Simulation summary

* LuAlH<sub>5</sub>F [I4mm]: PBEsol+D3(BJ) (remark: doubtful) hole mass (harmonic mean over directions) 0.636 m_e
* silver aluminum indium selenide AgAl<sub>4</sub>InSe<sub>8</sub> [P-42m]: r2SCAN meta-GGA hole mass (harmonic mean over directions) 0.885 m_e, shear modulus (Hill average) 18.23 GPa, Young's modulus (Hill average) 47.17 GPa, elastic constant C11 63.44 GPa, elastic constant C12 45.19 GPa, elastic constant C13 24.40 GPa
* RbK4CuSb2 [R-3m]: r2SCAN+D4 hole mass (harmonic mean over directions) 0.939 m_e
* Ca2MgPAs [Cmc21]: r2SCAN meta-GGA hole mass (harmonic mean over directions) 1.135 m_e, shear modulus (Hill average) 33.87 GPa, Young's modulus (Hill average) 83.22 GPa, Poisson's ratio (Hill average) 0.229, longitudinal speed of sound in a polycrystal 5.816 km/s, transverse speed of sound in a polycrystal 3.450 km/s
* Ba<sub>2</sub>Sr<sub>4</sub>Te<sub>5</sub>S [P-1]: r2SCAN meta-GGA hole mass (harmonic mean over directions) 0.434 m_e, shear modulus (Hill average) 21.70 GPa, Young's modulus (Hill average) 53.92 GPa, energy of mixing from BaSr2S3 and BaSr2Te3 in the C2/c structure 26.61 meV/atom, Poisson's ratio (Hill average) 0.242, longitudinal speed of sound in a polycrystal 3.683 km/s
* MoTe2 [P-6m2], sheet, 2 layers: GLLB-SC hole mass (harmonic mean over directions) 0.628 m_e
* Mo<sub>3</sub>S<sub>2</sub>Se<sub>4</sub> [Cm]: rVV10 hole mass (harmonic mean over directions) 0.884 m_e
* Rb<sub>2</sub>KAt<sub>3</sub> [P-3m1]: rev-vdW-DF2 hole mass (harmonic mean over directions) 0.904 m_e